## gas-phase dissociative electron attachment e⁻ + HfCl(OMe)3 → HfCl(OMe)2⁻ + OCH3
r2SCAN-D4//ωB97X-D3(BJ) results
remark: not checked against measurements
0 K thermochemical threshold energy: 4.48 eV

## the gas-phase dissociative ionization e⁻ + HfCl3(SMe) → HfCl3 + SMe⁺ + 2 e⁻
B2GP-PLYP-D3(BJ)//ωB97X-D3(BJ) results
remark: not checked against measurements
0 K thermochemical threshold energy: 13.09 eV

## gas-phase dissociative ionization e⁻ + Se(NMe2) → Se⁺ + NMe2 + 2 e⁻
B2GP-PLYP-D3(BJ)//ωB97X-D3(BJ) results
remark: not checked against measurements
0 K thermochemical threshold energy: 12.12 eV

## the gas-phase dissociative ionization e⁻ + IrOI2 → IrOI + I⁺ + 2 e⁻
ωB97M-V//ωB97X-D3(BJ) results
remark: not checked against measurements; includes a large, rough spin-orbit shift; a ground state's spin is unsure; spin-contaminated
0 K thermochemical threshold energy: 12.45 eV

## gas-phase dissociative electron attachment e⁻ + Ge(OH)(dmap) → Ge(OH)⁻ + dmap, dmap: 1-dimethylamino-2-propoxo
B2GP-PLYP-D3(BJ)//ωB97X-D3(BJ) results
remark: not checked against measurements
0 K thermochemical threshold energy: 4.11 eV

## dissociative attachment reaction e⁻ + [InH$_{3}$]2(g) → InH$_{3}$⁻(g) + InH$_{3}$(g)
PBE0-D3(BJ)//ωB97X-D3(BJ) results
remark: not checked against measurements
0 K thermochemical threshold energy: 0.39 eV

## gas-phase dissociative ionization e⁻ + TaF5(SMe2) → TaF5 + Me2S⁺ + 2 e⁻
ωB97M-V//ωB97X-D3(BJ) results
remark: not checked against measurements
0 K thermochemical threshold energy: 9.57 eV

## gas-phase dissociative ionization e⁻ + GaEt2 → GaEt⁺ + C2H5 + 2 e⁻
B2GP-PLYP-D3(BJ)//ωB97X-D3(BJ) results
remark: not checked against measurements
0 K thermochemical threshold energy: 8.56 eV

## Br⁻ + TiCl$_{2}$Br⁺ ion-pair channel of gas-phase TiCl$_{2}$Br$_{2}$ under electron impact
r2SCAN-D4//ωB97X-D3(BJ) results
remark: not checked against measurements
0 K thermochemical threshold energy: 8.75 eV

## the gas-phase dissociative ionization e⁻ + Zr(OH)4 → Zr(OH)3⁺ + OH + 2 e⁻
PBE0-D3(BJ)//ωB97X-D3(BJ) results
remark: not checked against measurements
0 K thermochemical threshold energy: 11.55 eV

## process e⁻ + Pb(OH)$_{4}$ → Pb(OH)$_{3}$ + OH⁻ (dissociative attachment, gas phase)
B2GP-PLYP-D3(BJ)//ωB97X-D3(BJ) results
remark: not checked against measurements
0 K thermochemical threshold energy: 0.68 eV

## gas-phase dissociative electron attachment e⁻ + Cu(acac)(NH3) → Cu(NH3)⁻ + acac, acac: acetylacetonato
B2GP-PLYP-D3(BJ)//ωB97X-D3(BJ) results
remark: not checked against measurements
0 K thermochemical threshold energy: 3.93 eV

## gas-phase EI fragmentation ZnHBr + e⁻ → [ZnBr]⁺ + H + 2e⁻
r2SCAN-D4//ωB97X-D3(BJ) results
remark: not checked against measurements
0 K thermochemical threshold energy: 12.16 eV

## the gas-phase dissociative electron attachment e⁻ + SnF4(thf) → SnF4⁻ + THF, thf: tetrahydrofuran
r2SCAN-D4//ωB97X-D3(BJ) results
remark: not checked against measurements
0 K thermochemical threshold energy: -1.45 eV

## the gas-phase ion-pair formation e⁻ + SiCl2(OEt) → SiCl2⁻ + OEt⁺ (rearranged) + e⁻
CCSD(T)//ωB97X-D3(BJ) results
remark: not checked against measurements
0 K thermochemical threshold energy: 8.22 eV

## the gas-phase dissociative ionization e⁻ + AlMe2(dmae) → AlMe(dmae)⁺ + CH3 + 2 e⁻, dmae: 2-dimethylaminoethoxo
PBE0-D3(BJ)//ωB97X-D3(BJ) results
remark: not checked against measurements
0 K thermochemical threshold energy: 8.49 eV